Computed values

At the HSE06 hybrid DFT level, Ta5NbW6(001) surface (Immm, #71) (slab thickness = 6.8 Å) shows a density of states N(E) averaged over approximately E_F ± 0.2 eV of 0.741 states/eV per atom.

According to r2SCAN meta-GGA, TaVRuAl(110) surface (F-43m, #216) (slab thickness = 6.6 Å) has a density of states N(E) averaged over approximately E_F ± 0.2 eV of 0.767 states/eV per atom, a spin polarization around the Fermi energy of 10.44 % and a maximum spin magnetic moment on a single atom of 2.305 Bohr magnetons.

At the r2SCAN-L level, AgIn (P6/mmm, #191) shows a density of states N(E) averaged over approximately E_F ± 0.2 eV of 0.386 states/eV per atom.

At the DFT (PBEsol) level, a film with its surfaces parallel to the (10-10) planes of platinum (~10 Å thick, outermost Pt replaced by Rh) shows a density of states N(E) averaged over approximately E_F ± 0.2 eV of 1.774 states/eV per atom.

According to HSE06 hybrid DFT, L12 PtNi3(311) surface (Pm-3m, #221) (slab thickness = 6.5 Å) has a density of states N(E) averaged over approximately E_F ± 0.2 eV of 0.237 states/eV per atom, a spin polarization around the Fermi energy of 0.09 % and a maximum spin magnetic moment on a single atom of 1.247 Bohr magnetons.

At the DFT (PBEsol) level, the (11-20) surface of CoNiCu6 (P3m1) (5.0 Å film) shows a density of states N(E) averaged over approximately E_F ± 0.2 eV of 0.723 states/eV per atom, a spin polarization around the Fermi energy of -46.49 % and a maximum spin magnetic moment on a single atom of 1.846 Bohr magnetons.

According to DFT (PBEsol), Zr4ZnIn(110) surface (C2/m, #12) (slab thickness = 14.5 Å) has a density of states N(E) averaged over approximately E_F ± 0.2 eV of 0.805 states/eV per atom.

At the DFT (PBEsol) level, Hf2Se3 (C2/c, #15) shows a density of states N(E) averaged over approximately E_F ± 0.2 eV of 0.436 states/eV per atom, a Hill shear modulus of 50.08 GPa, a Hill Young's modulus E_H of 126.0 GPa, a VRH Poisson's ratio of 0.258, a polycrystalline longitudinal sound velocity of 4.097 km/s and an isotropic aggregate V_S of 2.339 km/s.

At the r2SCAN meta-GGA level, Ag3Sn(100) surface (I4/mmm, #139) (slab thickness = 6.3 Å) shows a density of states N(E) averaged over approximately E_F ± 0.2 eV of 0.385 states/eV per atom.

At the HSE06 hybrid DFT level, Cr4Ru(100) surface (I4/m, #87) (slab thickness = 12.8 Å) shows a density of states N(E) averaged over approximately E_F ± 0.2 eV of 0.656 states/eV per atom.

According to r2SCAN meta-GGA, the (11-20) surface of V3WAl2C2 (P3m1) (5.8 Å film) has a density of states N(E) averaged over approximately E_F ± 0.2 eV of 0.664 states/eV per atom.

At the DFT-LDA level, Be2Hf(11-20) surface (P6/mmm, #191) (slab thickness = 15.1 Å) shows a density of states N(E) averaged over approximately E_F ± 0.2 eV of 0.828 states/eV per atom.